{"formula": "Zr3NbC4", "sg": "R-3m", "xc": "DFT-PBEsol", "ω_log [meV]": 35.5, "London magnetic penetration depth of the defect-free crystal [nm]": 58, "clean-limit coherence length [nm]": 191, "superconducting gap variation over the Fermi surface [%]": 29, "λ⟨ω²⟩ [meV²]": 1123}
{"formula": "orthorhombic BaCu₂Se₂", "xc": "phonons at Γ and the response to a field (r2SCAN+rVV10)", "static permittivity entered in the AMSET transport calculation": 15.9, "effective polar-optical-phonon (POP) energy [meV]": 20}
{"formula": "orthorhombic InB₃O₆", "sg": "Ibam, No. 72", "xc": "DFT (r2SCAN)", "modulus of rigidity [GPa]": 61, "modulus of elasticity in tension [GPa]": 161}
{"formula": "GaBi2Te", "sg": "P4/mmm", "case": "(111) surface", "xc": "r2SCAN+rVV10", "remark": "perhaps lowered by a distortion", "surface formation energy [J/m²]": 0.3}
{"formula": "(001)-oriented tetragonal BaCu₂S₂ surface", "sg": "I4₁/amd, No. 141", "xc": "DFT (r2SCAN)", "ionisation energy [eV]": 4.2}
{"formula": "tetragonal LiLa₂Ir₄Ge₃", "sg": "P-4m2, No. 115", "xc": "DFT (r2SCAN)", "bulk modulus B0 [GPa]": 144}
{"formula": "orthorhombic BiGaO₄", "sg": "Cmmm, No. 65", "xc": "hybrid DFT (HSE06)", "theoretical minimum direct band gap [eV]": 1.09, "crystallographic density Dx [g/cm^3]": 8.16, "formation energy ΔEcp relative to the most competing phases [meV per atom]": 124}
{"formula": "scheelite-type calcium tungstate", "xc": "r2SCAN+U", "ΔEf [eV/atom]": -2.8, "experiment": "formation enthalpy -392.5 kcal/mol (298 K)"}